Crystal  Case  Theory  Remark  Segregation energy from a substitutional site in bulk Cu (negative if bound) (most stable site) [eV]
Sc impurity in the Σ17 (410)/[001] symmetrical tilt grain boundary of fcc Cu  1 solute atom per 0.79 nm²  r2SCAN  this method missed its lab check  -1.51